Computed values

Task: estimate the r2SCAN result for the (10-12) surface of BaZnGe [P63/mmc] (ending in ZnGe over 2 Ba).
Answer: electron work function 3.0 eV

Q: What does r2SCAN give for the (110) surface of cubic Laves phase LaAl2 [Fd-3m] (ending in Al over LaAl)?
A: The electron work function is 4.2 eV.

Task: estimate the r2SCAN result for the (0001) surface of YRhSn [P-62m] (ending in Rh2Sn3 over Y3Rh).
Answer: electron work function 4.5 eV

Q: What does r2SCAN give for the (100) face of B2 ZnZr (Zn-terminated, with Zr beneath)?
A: The electron work function is 4.2 eV.

Task: estimate the r2SCAN result for the (101) face of SnRuMn2 [I-4m2] (Mn-terminated, with Ru beneath).
Answer: electron work function 3.7 eV

Task: estimate the r2SCAN result for the (100) surface of Zr3Al2 [P42/mnm] (ending in half a plane of Zr over 2 Al).
Answer: electron work function 3.8 eV

Q: What does r2SCAN give for the (01-11) surface of Sr3Al2NbO9 [P-3m1] (ending in Al2NbO6 over Sr3O3)?
A: The electron work function is 6.2 eV.

Q: What does r2SCAN give for the (01-11) surface of SrGaGeH [P3m1] (ending in Ga over Sr)?
A: The electron work function is 3.7 eV.

Task: estimate the r2SCAN result for the (201) face of AlGa2Ca8 [C2/m] (Ca-terminated, with 2 Ca beneath).
Answer: electron work function 2.4 eV

Q: What does r2SCAN give for the (001) face of Ti4Ca4O11 [P1] (O-terminated, with 2 Ti beneath)?
A: The electron work function is 3.1 eV.

Task: estimate the r²SCAN+rVV10 result for the (001) surface of Sc5Sb4Te [Immm] (ending in half a plane of ScTe over Sb).
Answer: electron work function 3.4 eV

Q: What does r2SCAN give for the (110) surface of Zr8C2N [C2/m] (ending in N over Zr)?
A: The electron work function is 3.5 eV.

Q: What does r2SCAN give for the (110) face of Ni7Zr2 [C2/m] (Ni-terminated, with Zr, Ni and Zr beneath)?
A: The electron work function is 4.3 eV.

Q: What does r2SCAN give for the (111) face of Ti4Sr4O11 [Amm2] (terminated by 2 Ti, with Sr2O5 beneath)?
A: The electron work function is 3.0 eV.

Task: estimate the r2SCAN result for the (001) face of GaCoFe [I4mm] (terminated by half a layer of Ga, with Co beneath).
Answer: electron work function 4.5 eV

Q: What does r2SCAN give for the (110) face of TaTiC2 [P4/mmm] (TaTiC2-terminated, with TaTiC2 beneath)?
A: The electron work function is 3.8 eV.

Q: What does r2SCAN give for the (100) face of SnAu2Mg3 [P4/mmm] (Au2Sn-terminated, with 3 Mg beneath)?
A: The electron work function is 4.5 eV.

Q: What does r2SCAN give for the (110) surface of MnRuO4 [I41md] (ending in 2 O over MnRu)?
A: The electron work function is 6.4 eV.

Q: What does r2SCAN give for the (110) face of Mg2Th [Fd-3m] (terminated by half a layer of Mg, with ThMg beneath)?
A: The electron work function is 3.6 eV.

Q: What does r2SCAN give for the (10-11) face of ordered Hf0.5Ti0.5As [P63mc] (As-terminated, with Ti and As beneath)?
A: The electron work function is 4.2 eV.

Q: What does r2SCAN give for the (001) face of Fe3N2 [Pbcm] (FeN-terminated, with Fe beneath)?
A: The electron work function is 4.0 eV.

Task: estimate the r2SCAN result for the (001) face of Rh2LaSi2N [I4/mmm] (LaN-terminated, with Si beneath).
Answer: electron work function 2.1 eV

Q: What does r2SCAN give for the (111) surface of Ni3InN [Pm-3m] (ending in half a plane of N over Ni3In)?
A: The electron work function is 4.8 eV.

As measured, TaN (phase not stated) has a work function of 4.3 eV (film, approximate, gate metal).
Q: What does r2SCAN give for the (331) surface of δ-TaN [Fm-3m] (ending in N over Ta)?
A: The electron work function is 4.3 eV.

Q: What does r2SCAN give for the (011) face of AlHf2Si2 [Immm] (Al-terminated, with HfSi beneath)?
A: The electron work function is 4.4 eV.

Measurements on Sn (β (white), I41/amd) find a work function of 4.42 eV (photoelectric).
Q: What does r2SCAN give for the (101) face of β-tin (Sn-terminated, with Sn beneath)?
A: The electron work function is 4.2 eV.

Q: What does r2SCAN give for the (001) face of Ga4Ba3Si2 [C2/m] (Ga-terminated, with Ba and Si beneath)?
A: The electron work function is 3.0 eV.

Q: What does r2SCAN give for the (11-20) surface of ZrMoP [P-62m] (ending in half a plane of Mo over 3 P)?
A: The electron work function is 4.2 eV.

Task: estimate the r²SCAN+rVV10 result for the (0001) face of AgBaP [P63/mmc] (terminated by half a layer of Ba, with AgP beneath) (remark: The ionisation energy lies outside the usual range, so it may be wrong).
Answer: electron work function 1.6 eV

Task: estimate the r2SCAN result for the (10-10) face of SnGa2Co2 [P-3m1] (Sn-terminated, with CoGa beneath).
Answer: electron work function 4.4 eV

Q: What does r2SCAN give for the (010) face of Sc5SeS5 [C2/m] (Sc5SeS5-terminated, with Sc5SeS5 beneath)?
A: The electron work function is 3.1 eV.

Q: What does r2SCAN give for the (001) face of AuTa2 [P42/mnm] (terminated by half a layer of Ta, with Ta6Au5 beneath)?
A: The electron work function is 4.3 eV.